First-principles data

Calculations on C_i point defect near the interface of a-HfO2 on a-In3GaZn2O8 (0.9 Å into the amorphous In3GaZn2O8 from interface 2, bonded to 3 O at charge +4, bonded to 1 In + 2 O at charge +2) with hybrid DFT (HSE06) (remark: one site in one model; one charge is only metastable; includes a wider rearrangement of the stack; not converged with the cell's size; its depth differs with its charge; this method missed its lab check; includes rebonding) yield a vertical level above valence band of amorphous In3GaZn2O8 (charge +3 to +4) of 1.26 eV, a relaxation energy after the vertical transition (charge +3 to +4) of 3.14 eV and a mass-weighted displacement ΔQ between the charge states (+4/+3) of 16.2 amu^½ Å.